DFT results

- TlSr2PoO6 (P-1): r²SCAN magnetic moment 0.00 μB/atom
- trigonal Sr4LiAsSe3 (P3m1): r²SCAN magnetic moment 0.00 μB/atom
- tetragonal CrNiF6 (I4/m): HSE06 magnetic moment 0.50 μB/atom
- wurtzite AlAs (P63mc): r²SCAN magnetic moment 0.00 μB/atom
- MnCrO2(OH)2 (Fdd2): r²SCAN+U magnetic moment 0.00 μB/atom
- LiVO(PO4) (P1): r²SCAN+U+rVV10 (remark: the magnetic order is undecided) magnetic moment 0.00 μB/atom
- orthorhombic CrGdB4 (Cmmm): r²SCAN magnetic moment 0.00 μB/atom
- cubic BiTlCs2 (Fm-3m): PBE magnetic moment 0.00 μB/atom
- rhombohedral Cr2BaTl2O8 (R-3m): r²SCAN+rVV10 magnetic moment 0.00 μB/atom
- orthorhombic Al2CuLi (Cmcm): PBE magnetic moment 0.00 μB/atom
- hexagonal Rh3Ti (P63/mmc): PBE magnetic moment 0.00 μB/atom
- trigonal TaAgSi2Se6 (P-31c): r²SCAN+rVV10 magnetic moment 0.00 μB/atom
- rhombohedral ordered Cs0.5Rb0.5H (R-3m): r²SCAN+rVV10 magnetic moment 0.00 μB/atom
- tetragonal Mn2C (I41/amd): r²SCAN magnetic moment 0.00 μB/atom
- orthorhombic SnBiBaKTe5 (Cmc21): r²SCAN+rVV10 magnetic moment 0.00 μB/atom
- rhombohedral CaGeO3 (calcium metagermanate) (R-3): r²SCAN magnetic moment 0.00 μB/atom
- tetragonal PaYRa2O6 (P4/mnc): r²SCAN magnetic moment 0.00 μB/atom
- tetragonal Zn2Rh2Sr (I4/mmm): r²SCAN magnetic moment 0.00 μB/atom
- orthorhombic Tc3O8 (Cmmm): r²SCAN (remark: the magnetic order is undecided) magnetic moment 0.15 μB/atom
- orthorhombic RbCH4(HF2) (Cmc21): r²SCAN+D3 magnetic moment 0.00 μB/atom
- SnO (P21/c): rev-vdW-DF2 magnetic moment 0.00 μB/atom
- perovskite lutetium nickelate (Pnma): r²SCAN magnetic moment 0.20 μB/atom
- hexagonal EuB2O3F2 (P63cm): r²SCAN (remark: the magnetic order is undecided) magnetic moment 0.88 μB/atom
- rhombohedral HfNdN2 (R-3m): PBE (remark: 4f moments left out) magnetic moment 0.00 μB/atom
- Re3Rh (P63/mmc): r²SCAN magnetic moment 0.00 μB/atom
- Ni3Si2Te4 (R-3m): r²SCAN+rVV10 magnetic moment 0.00 μB/atom
- hexagonal LiK2P (P63/mmc): r²SCAN+rVV10 magnetic moment 0.00 μB/atom
- orthorhombic CrSCl (chromium sulfide chloride) (Pmmn): r²SCAN+rVV10 (remark: the magnetic order is undecided) magnetic moment 1.00 μB/atom
- tetragonal SnPt2Ca5 (I4/mcm): PBE magnetic moment 0.00 μB/atom
- Na3MoCl6 (P-31c): r²SCAN+U (remark: the magnetic order is undecided) magnetic moment 0.30 μB/atom
- tetragonal IrLaGe (I41md): r²SCAN magnetic moment 0.00 μB/atom
- V3Al (Pm-3n): r²SCAN magnetic moment 0.00 μB/atom